Computed values

the isolated neutral Sb–Sb diatomic system (lowest-energy electronic solution found, head-on encounter, energy as ECM) was studied in scalar-relativistic MP2 (remark: not checked against measurements), where its distance of closest approach (at 1 eV) equals 2.011 Å, its distance of closest approach (at 3 eV) equals 1.930 Å, its distance of closest approach (at 10 eV) equals 1.764 Å, its distance of closest approach (at 30 eV) equals 1.537 Å, its distance of closest approach (at 100 eV) equals 1.251 Å and its distance of closest approach (at 300 eV) equals 1.002 Å.

an isolated neutral I–Cs atom pair (lowest-energy electronic solution found, head-on encounter, energy as ECM) was studied in scalar-relativistic LDA (remark: not checked against measurements), where its distance of closest approach (at 1 eV) equals 2.315 Å, its distance of closest approach (at 3 eV) equals 2.217 Å, its distance of closest approach (at 10 eV) equals 2.003 Å, its distance of closest approach (at 30 eV) equals 1.708 Å, its distance of closest approach (at 100 eV) equals 1.344 Å and its distance of closest approach (at 300 eV) equals 1.034 Å.

an isolated neutral N–Kr atom pair (lowest-energy electronic solution found, head-on encounter, energy as ECM) was studied in scalar-relativistic PBE0 (remark: not checked against measurements), where its distance of closest approach (at 1000 eV) equals 0.404 Å and its distance of closest approach (at 3000 eV) equals 0.2562 Å.

an isolated neutral Ca–Os atom pair (lowest-energy electronic solution found, head-on encounter, energy as ECM) was studied in scalar-relativistic MP2 (remark: not checked against measurements; lacks spin-orbit coupling, which matters here), where its distance of closest approach (at 100 eV) equals 1.064 Å.

Within scalar-relativistic LDA, an isolated neutral Cr–Zr atom pair (lowest-energy electronic solution found, head-on encounter, energy as ECM) (remark: not checked against measurements) is found to have a distance of closest approach (at 1 eV) of 1.516 Å, a distance of closest approach (at 3 eV) of 1.467 Å, a distance of closest approach (at 10 eV) of 1.357 Å, a distance of closest approach (at 30 eV) of 1.204 Å, a distance of closest approach (at 100 eV) of 0.993 Å and a distance of closest approach (at 300 eV) of 0.796 Å.

an isolated neutral Li–I atom pair (lowest-energy electronic solution found, head-on encounter, energy as ECM) was studied in scalar-relativistic CCSD(T) (remark: not checked against measurements), where its distance of closest approach (at 1000 eV) equals 0.3396 Å and its distance of closest approach (at 3000 eV) equals 0.2061 Å.

Within scalar-relativistic ωB97M-V, an isolated neutral Cr–Br atom pair (lowest-energy electronic solution found, head-on encounter, energy as ECM) (remark: not checked against measurements) is found to have a distance of closest approach (at 1000 eV) of 0.555 Å and a distance of closest approach (at 3000 eV) of 0.3871 Å.

an isolated neutral Ge–Re atom pair (lowest-energy electronic solution found, head-on encounter, energy as ECM) was studied in scalar-relativistic LDA (remark: not checked against measurements; lacks spin-orbit coupling, which matters here), where its distance of closest approach (at 1 eV) equals 1.747 Å, its distance of closest approach (at 3 eV) equals 1.692 Å, its distance of closest approach (at 10 eV) equals 1.564 Å, its distance of closest approach (at 30 eV) equals 1.376 Å and its distance of closest approach (at 100 eV) equals 1.120 Å.

Within scalar-relativistic CCSD(T), an isolated neutral Tl–Bi atom pair (lowest-energy electronic solution found, head-on encounter, energy as ECM) (remark: not checked against measurements; lacks spin-orbit coupling, which matters here) is found to have a distance of closest approach (at 1 eV) of 2.258 Å, a distance of closest approach (at 3 eV) of 2.104 Å, a distance of closest approach (at 10 eV) of 1.867 Å, a distance of closest approach (at 30 eV) of 1.620 Å and a distance of closest approach (at 100 eV) of 1.339 Å.

an isolated neutral Sb–Hg atom pair (lowest-energy electronic solution found, head-on encounter, energy as ECM) was studied in scalar-relativistic CCSD(T) (remark: not checked against measurements), where its distance of closest approach (at 1 eV) equals 2.417 Å, its distance of closest approach (at 3 eV) equals 2.114 Å, its distance of closest approach (at 10 eV) equals 1.831 Å, its distance of closest approach (at 30 eV) equals 1.570 Å, its distance of closest approach (at 100 eV) equals 1.288 Å and its distance of closest approach (at 300 eV) equals 1.035 Å.

Within scalar-relativistic CCSD(T), an isolated neutral Mn–Ba atom pair (lowest-energy electronic solution found, head-on encounter, energy as ECM) (remark: not checked against measurements; less sure, as one determinant describes the pair poorly) is found to have a distance of closest approach (at 3 eV) of 2.010 Å.

an isolated neutral Y–Lu atom pair (lowest-energy electronic solution found, head-on encounter, energy as ECM) was studied in scalar-relativistic CCSD(T) (remark: not checked against measurements; less sure, as one determinant describes the pair poorly), where its distance of closest approach (at 3000 eV) equals 0.511 Å.

Within scalar-relativistic ωB97M-V, an isolated pair of neutral Be and Na atoms (lowest electronic state found, head-on collision, by centre-of-mass energy) (remark: not checked against measurements) is found to have a distance of closest approach (at 1000 eV) of 0.2093 Å and a distance of closest approach (at 3000 eV) of 0.1113 Å.

an isolated neutral F–Ba atom pair (lowest-energy electronic solution found, head-on encounter, energy as ECM) was studied in scalar-relativistic PBE0 (remark: not checked against measurements), where its distance of closest approach (at 1 eV) equals 1.517 Å, its distance of closest approach (at 3 eV) equals 1.465 Å, its distance of closest approach (at 10 eV) equals 1.339 Å, its distance of closest approach (at 30 eV) equals 1.162 Å, its distance of closest approach (at 100 eV) equals 0.941 Å and its distance of closest approach (at 300 eV) equals 0.727 Å.

an isolated neutral F–Ni atom pair (lowest-energy electronic solution found, head-on encounter, energy as ECM) was studied in scalar-relativistic r²SCAN (remark: not checked against measurements), where its distance of closest approach (at 1000 eV) equals 0.3956 Å and its distance of closest approach (at 3000 eV) equals 0.2521 Å.

Within scalar-relativistic PBE0, an isolated pair of neutral F and Xe atoms (lowest electronic state found, head-on collision, by centre-of-mass energy) (remark: not checked against measurements) is found to have a distance of closest approach (at 1 eV) of 1.811 Å, a distance of closest approach (at 3 eV) of 1.645 Å, a distance of closest approach (at 10 eV) of 1.416 Å, a distance of closest approach (at 30 eV) of 1.195 Å, a distance of closest approach (at 100 eV) of 0.954 Å and a distance of closest approach (at 300 eV) of 0.724 Å.

Within scalar-relativistic r²SCAN, an isolated neutral Mn–Hf atom pair (lowest-energy electronic solution found, head-on encounter, energy as ECM) (remark: not checked against measurements; lacks spin-orbit coupling, which matters here) is found to have a distance of closest approach (at 1 eV) of 1.669 Å, a distance of closest approach (at 3 eV) of 1.579 Å, a distance of closest approach (at 10 eV) of 1.420 Å, a distance of closest approach (at 30 eV) of 1.247 Å and a distance of closest approach (at 100 eV) of 1.030 Å.

Within scalar-relativistic LDA, an isolated pair of neutral Mg and Te atoms (lowest electronic state found, head-on collision, by centre-of-mass energy) (remark: not checked against measurements; the basis may hold a barely bound electron too tightly) is found to have a distance of closest approach (at 3000 eV) of 0.3563 Å.

an isolated neutral Cr–Pt atom pair (lowest-energy electronic solution found, head-on encounter, energy as ECM) was studied in scalar-relativistic PBE0 (remark: not checked against measurements), where its distance of closest approach (at 300 eV) equals 0.857 Å, its distance of closest approach (at 1000 eV) equals 0.643 Å and its distance of closest approach (at 3000 eV) equals 0.4631 Å.

an isolated neutral Ar–Ru atom pair (lowest-energy electronic solution found, head-on encounter, energy as ECM) was studied in scalar-relativistic MP2 (remark: not checked against measurements), where its distance of closest approach (at 3 eV) equals 1.865 Å, its distance of closest approach (at 10 eV) equals 1.576 Å, its distance of closest approach (at 30 eV) equals 1.307 Å, its distance of closest approach (at 100 eV) equals 1.028 Å, its distance of closest approach (at 300 eV) equals 0.801 Å and its distance of closest approach (at 1000 eV) equals 0.563 Å.

an isolated neutral Li–Ge atom pair (lowest-energy electronic solution found, head-on encounter, energy as ECM) was studied in scalar-relativistic r²SCAN (remark: not checked against measurements), where its distance of closest approach (at 1 eV) equals 1.633 Å, its distance of closest approach (at 3 eV) equals 1.492 Å, its distance of closest approach (at 10 eV) equals 1.196 Å, its distance of closest approach (at 30 eV) equals 0.908 Å, its distance of closest approach (at 100 eV) equals 0.653 Å and its distance of closest approach (at 300 eV) equals 0.4498 Å.

Within scalar-relativistic CCSD(T), an isolated neutral Mg–Pt atom pair (lowest-energy electronic solution found, head-on encounter, energy as ECM) (remark: not checked against measurements; lacks spin-orbit coupling, which matters here) is found to have a distance of closest approach (at 1 eV) of 1.783 Å, a distance of closest approach (at 3 eV) of 1.690 Å, a distance of closest approach (at 10 eV) of 1.510 Å, a distance of closest approach (at 30 eV) of 1.289 Å and a distance of closest approach (at 100 eV) of 1.024 Å.

an isolated neutral Zr–La atom pair (lowest-energy electronic solution found, head-on encounter, energy as ECM) was studied in scalar-relativistic PBE0 (remark: not checked against measurements), where its distance of closest approach (at 1000 eV) equals 0.706 Å and its distance of closest approach (at 3000 eV) equals 0.507 Å.

Within scalar-relativistic Hartree-Fock, an isolated neutral Sc–Cu atom pair (lowest-energy electronic solution found, head-on encounter, energy as ECM) (remark: not checked against measurements) is found to have a distance of closest approach (at 1000 eV) of 0.514 Å and a distance of closest approach (at 3000 eV) of 0.3488 Å.